Simulation summary

AlN (wurtzite), Ca content 4.17% and Ge content 4.17% of cation sites, no applied stress, one SQS realization with cell contents Al44Ca2Ge2N48, uniformly poled (one domain) | r²SCAN+rVV10 (remark: this method missed its lab check) | piezoelectric tensor component d33 5.5 pm/V | piezoelectric tensor component d31 -2.3 pm/V | piezoelectric tensor component d15 -3.0 pm/V | effective d33,f of a film clamped by its substrate, along c 4.11 pm/V
wurtzite GaN with Sc on 33.3% of the cation sites, with the dopants filling whole columns along c, stress-free, Ga32Sc16N48 cell, single domain | r²SCAN+rVV10 (remark: this method missed its lab check) | piezoelectric tensor component d33 10.4 pm/V | piezoelectric tensor component d31 -4.2 pm/V | piezoelectric tensor component d15 -3.6 pm/V | effective d33,f of a film clamped by its substrate, along c 6.30 pm/V
polar orthorhombic (Pca21) Hf0.5Zr0.5O2 with Cr on 18.8% of the cation sites and compensating vacancies on 4.69% of the O sites, stress-free, one quasi-random Hf13Zr13Cr6O61 cell, single domain, axis 1 the long one and 3 along the polarization as counted from fluorite | DFT-PBEsol (remark: not checked against measurements; uncertain, as one strain is very soft) | piezoelectric tensor component d33 -5.8 pm/V | piezoelectric tensor component d31 -1.2 pm/V | piezoelectric tensor component d32 -1.5 pm/V | piezoelectric tensor component d15 -4.0 pm/V | piezoelectric tensor component d24 5.7 pm/V
polar Pca2₁ phase of Hf0.5Zr0.5O2 with 6.25 cat.% Ta and N on 3.12% of anion sites, mechanically free, single Hf15Zr15Ta2O62N2 SQS, monodomain, long axis as 1, polarization as 3, sign of P taken from the fluorite reference | DFT-r2SCAN (remark: not checked against measurements) | piezoelectric tensor component d33 -1.3 pm/V | piezoelectric tensor component d31 -4.5 pm/V | piezoelectric tensor component d32 -2.2 pm/V | piezoelectric tensor component d15 -4.4 pm/V | piezoelectric tensor component d24 7.8 pm/V | effective d33,f of a film clamped by its substrate, along c -3.25 pm/V
polar orthorhombic (Pca21) ZrO2 with Ce on 3.12% of the cation sites, stress-free, one quasi-random Zr31CeO64 cell, single domain, axis 1 the long one and 3 along the polarization as counted from fluorite | r²SCAN+rVV10 (remark: not checked against measurements) | piezoelectric tensor component d33 -2.9 pm/V | piezoelectric tensor component d31 -2.3 pm/V | piezoelectric tensor component d32 -3.1 pm/V | piezoelectric tensor component d15 -2.7 pm/V | piezoelectric tensor component d24 8.4 pm/V | effective d33,f of a film clamped by its substrate, along c -4.69 pm/V
GaN (wurtzite), Sr content 4.17% and Hf content 4.17% of cation sites, no applied stress, one SQS realization with cell contents Ga44Sr2Hf2N48, uniformly poled (one domain) | DFT (LDA) (remark: the same calculation in r2SCAN+rVV10 missed its lab check) | piezoelectric tensor component d33 4.2 pm/V | piezoelectric tensor component d31 -2.0 pm/V | piezoelectric tensor component d15 -3.9 pm/V | effective d33,f of a film clamped by its substrate, along c 2.92 pm/V
Gd–Si co-doped polar o-phase ZrO2 (Pca2_1) with Gd on 6.25% and Si on 3.12% of cation sites, compensated by vacancies on 1.56% of O sites, mechanically free, single Zr29Gd2SiO63 SQS, monodomain, long axis as 1, polarization as 3, sign of P taken from the fluorite reference | DFT-r2SCAN (remark: not checked against measurements; functionals disagree widely) | piezoelectric tensor component d33 0.0 pm/V | effective d33,f of a film clamped by its substrate, along c -1.05 pm/V
polar orthorhombic HfO2 (space group 29) with a cation-site Ti fraction of 9.38%, mechanically free, single Hf29Ti3O64 SQS, monodomain, long axis as 1, polarization as 3, sign of P taken from the fluorite reference | DFT (LDA) (remark: not checked against measurements) | piezoelectric tensor component d33 -2.7 pm/V | piezoelectric tensor component d31 -3.9 pm/V | piezoelectric tensor component d32 -2.0 pm/V | piezoelectric tensor component d15 -4.1 pm/V | piezoelectric tensor component d24 8.2 pm/V | effective d33,f of a film clamped by its substrate, along c -4.49 pm/V
Si-doped wurtzite Al0.75Sc0.25N with Si on 18.8% of cation sites and charge-compensating vacancies on 6.25% of cation sites, no applied stress, one SQS realization with cell contents Al24Sc12Si9N48, uniformly poled (one domain) | DFT (LDA) (remark: the same calculation in r2SCAN+rVV10 missed its lab check) | piezoelectric tensor component d33 26.3 pm/V | piezoelectric tensor component d31 -8.2 pm/V | piezoelectric tensor component d15 -2.1 pm/V | effective d33,f of a film clamped by its substrate, along c 16.08 pm/V
Si-doped polar orthorhombic (Pca2_1) HfO2 with Si on 6.25% of the cation sites and uncompensated vacancies on 1.56% of the O sites, mechanically free, single Hf30Si2O63 SQS, monodomain, long axis as 1, polarization as 3, sign of P taken from the fluorite reference | DFT-PBEsol (remark: not checked against measurements) | piezoelectric tensor component d33 -3.0 pm/V | piezoelectric tensor component d31 -4.4 pm/V | piezoelectric tensor component d32 -0.6 pm/V | piezoelectric tensor component d15 -6.6 pm/V | piezoelectric tensor component d24 10.7 pm/V | effective d33,f of a film clamped by its substrate, along c -4.45 pm/V
wurtzite GaN doped with 2.08% B on the cation sites, no applied stress, one SQS realization with cell contents Ga47BN48, uniformly poled (one domain) | r²SCAN+rVV10 (remark: this method missed its lab check) | piezoelectric tensor component d33 2.5 pm/V | piezoelectric tensor component d31 -1.3 pm/V | piezoelectric tensor component d15 -3.0 pm/V | effective d33,f of a film clamped by its substrate, along c 1.87 pm/V
polar orthorhombic (Pca21) ZrO2 with La on 12.5% of the cation sites and compensating vacancies on 3.12% of the O sites, with the dopants clustered on neighbouring sites, stress-free, Zr28La4O62 cell, single domain, axis 1 the long one and 3 along the polarization as counted from fluorite | r²SCAN+rVV10 (remark: not checked against measurements; the polar phase is strongly distorted; uncertain, as one strain is very soft) | piezoelectric tensor component d33 12.0 pm/V | piezoelectric tensor component d31 23.5 pm/V | piezoelectric tensor component d32 -20.5 pm/V | piezoelectric tensor component d15 46.9 pm/V | piezoelectric tensor component d24 17.8 pm/V
GaN (wurtzite), Zn content 12.5% and Ti content 12.5% of cation sites, no applied stress, one SQS realization with cell contents Ga36Zn6Ti6N48, uniformly poled (one domain) | r²SCAN+rVV10 (remark: this method missed its lab check) | piezoelectric tensor component d33 4.3 pm/V | piezoelectric tensor component d31 -2.0 pm/V | piezoelectric tensor component d15 -2.9 pm/V | effective d33,f of a film clamped by its substrate, along c 2.97 pm/V
wurtzite AlN doped with 20.8% B on the cation sites, no applied stress, one SQS realization with cell contents Al38B10N48, uniformly poled (one domain) | DFT-HSE06 (remark: the same calculation in r2SCAN+rVV10 missed its lab check) | piezoelectric tensor component d33 3.6 pm/V | piezoelectric tensor component d31 -1.5 pm/V | piezoelectric tensor component d15 -1.2 pm/V | effective d33,f of a film clamped by its substrate, along c 2.75 pm/V
polar Pca2₁ phase of ZrO2 with 3.12 cat.% Sc and F on 1.56% of anion sites, mechanically free, single Zr31ScO63F SQS, monodomain, long axis as 1, polarization as 3, sign of P taken from the fluorite reference | DFT-HSE06 (remark: not checked against measurements) | piezoelectric tensor component d33 -1.5 pm/V | piezoelectric tensor component d31 -4.3 pm/V | piezoelectric tensor component d32 -2.5 pm/V | piezoelectric tensor component d15 -4.1 pm/V | piezoelectric tensor component d24 6.9 pm/V | effective d33,f of a film clamped by its substrate, along c -3.41 pm/V
Al–Ge co-doped polar o-phase ZrO2 (Pca2_1) with Al on 12.5% and Ge on 6.25% of cation sites, compensated by vacancies on 3.12% of O sites, mechanically free, single Zr26Al4Ge2O62 SQS, monodomain, long axis as 1, polarization as 3, sign of P taken from the fluorite reference | DFT-r2SCAN (remark: not checked against measurements; the polar phase is strongly distorted; uncertain, as one strain is very soft) | piezoelectric tensor component d33 -10.9 pm/V | piezoelectric tensor component d31 -25.5 pm/V | piezoelectric tensor component d32 -4.7 pm/V | piezoelectric tensor component d15 -8.0 pm/V | piezoelectric tensor component d24 -11.7 pm/V